Simulation summary

Within r²SCAN + SOC, valence-band holes in orthorhombic Cu2HgSnTe2S2 in Fmm2 (remark: The undoped crystal's own electrons and holes change the coefficient by 10 μV/K or more up to 10²⁰ per cm³ at 300 K, up to 10²⁰ at 600 K and up to 10²¹ at 900 K, and the second set's often at heavier doping and lower temperature too. Those values, of which some even have their sign reversed, hang on the overlap, and on giving electrons and holes the same relaxation time. r2SCAN can close a real gap. HSE06 gives these bands a gap of 0.23 eV) is found to have a Seebeck coefficient at 600 K (doping 1e+18 per cm³) of -3 μV/K, a Seebeck coefficient at 600 K (doping 1e+19 per cm³) of 4 μV/K, a Seebeck coefficient at 600 K (doping 1e+20 per cm³) of 58 μV/K and a Seebeck coefficient at 600 K (doping 1e+21 per cm³) of 100 μV/K.
Valence-band holes in trigonal KInBr3 in P-3 was studied in HSE06 + SOC, where its Seebeck coefficient at 900 K (doping 1e+18 per cm³) equals 712 μV/K, its Seebeck coefficient at 900 K (doping 1e+19 per cm³) equals 514 μV/K, its Seebeck coefficient at 900 K (doping 1e+20 per cm³) equals 315 μV/K and its Seebeck coefficient at 900 K (doping 1e+21 per cm³) equals 113 μV/K.
tetragonal SrCa4Te5 in I4/mmm (T = 600 K) was studied in r²SCAN+rVV10, where its median free path (heat carriers) equals 23 nm, its median speed (heat carriers) equals 1.9 km/s and its median lifetime (heat carriers) equals 12 ps.
Within r²SCAN+U, triclinic BaDyFe4O7 in P1 is found to have a vibrational free energy (50 K) of 53 meV/atom, a vibrational free energy (100 K) of 51 meV/atom, a vibrational free energy (200 K) of 37 meV/atom, a vibrational free energy (298 K) of 15 meV/atom, a vibrational free energy (600 K) of -90 meV/atom and a vibrational free energy (1000 K) of -287 meV/atom.